Calculated properties

According to DFT (r2SCAN), SrPd3Ga2 [P6/mmm] has a ΔE_f of -0.8 eV per atom.

According to DFT (r2SCAN), Sr2VCl6 [P21/c] has a ΔE_f of -2.5 eV per atom.

According to DFT (r2SCAN), Sc5Au2Sb [I4/mcm] has a ΔE_f of -0.8 eV per atom.

According to DFT (r2SCAN), PrAu2In [Fm-3m] has a ΔE_f of -0.7 eV per atom.

According to r2SCAN+rVV10, ZnZrNb2O8 [P2] has a ΔE_f of -3.0 eV per atom.

At the hybrid DFT (HSE06) level, ilmenite NaSbO3 [R-3] shows a ΔE_f of -1.6 eV per atom.

According to r2SCAN+U, BaPr2NiO5 [Immm] has a ΔE_f of -3.0 eV per atom.

At the HSE06+D3 level, Bi2SnSe4 [R-3m] shows a ΔE_f of -0.4 eV per atom.

At the DFT (r2SCAN) level, bismoclite (BiOCl) shows a ΔE_f of -1.4 eV per atom. In experiments on it, the formation enthalpy is -87.3 kcal/mol, or -1.26 eV/atom (298 K).

According to r2SCAN+rVV10, Li4GaF7 [F-43m] has a ΔE_f of -3.1 eV per atom.

According to r2SCAN+rVV10, NbCuGa2 [P4/mmm] has a ΔE_f of -0.3 eV per atom.

At the r2SCAN+rVV10 level, BiSb3S6 [R3m] shows a ΔE_f of -0.3 eV per atom.

At the DFT (r2SCAN) level, Ag2Nb4O11 [Cc] shows a ΔE_f of -2.4 eV per atom.

According to r2SCAN+rVV10, NdDyTe2 [P63mc] has a ΔE_f of -1.6 eV per atom.

At the DFT (r2SCAN) level, double perovskite Ba2YNbO6 shows a ΔE_f of -3.4 eV per atom.

According to revTPSS, CsCl-type VTc has a ΔE_f of -0.4 eV per atom.